DFT results

C2H4N2S2 in P21/c, #14; DFT (LDA); electron effective mass m* 1.21 m0
Sr-Pt-Hg compound Sr2PtHg in R3m, #160; DFT-r2SCAN; mean density of states in a window of roughly ±0.2 eV centred on EF 0.538 states/eV per atom
Mn-Cd-Al compound MnCdAl2 in I4/mmm, #139; HSE12s (remark: not the ground state; doubtful); V/N 19 Å3/atom
half-Heusler TiCoAs in F-43m, #216; DFT (LDA); electron effective mass m* 0.99 m0
Ti-Co-Ni-Al compound Ti2Co3Ni2Al3 in P4mm, #99, under an applied pressure of 8 GPa; PET-OMat-S (machine-learned potential); V/N 12 Å3/atom
chromium(III) nitride in P-6m2, #187; DFT (LDA); mean density of states in a window of roughly ±0.2 eV centred on EF 0.689 states/eV per atom; average Fermi velocity 3.349 10⁵ m/s
HfZrW2Si2 in Amm2, on the lattice of HfTiW2Si2; DFT-HSE06; computed bandgap 0.0 eV
indium gallium aluminum antimonide InGaAlSb3 in Cm, #8; DFT-PBEsol; GH 26.58 GPa; polycrystalline Young's modulus (Hill) 67.58 GPa; νH 0.271; empirically predicted hardness HV 4.013 GPa; aggregate compressional wave velocity VP 4.032 km/s